First-principles data

vdW-DF3-opt2 gives H$_{\mathrm{i}}^{0}$ in Hf$_6$CN (P$\bar{3}$1c, trigonal) (32-atom supercell) a D(E) averaged from about 0.4 eV below to about 0.4 eV above E$_F$ of 0.704 states/eV per atom.
DFT-r2SCAN predicts that the (100) surface of Hf4NbC5 (I4/m) (14.5 Å film) has a vacuum work function of 3.60 eV.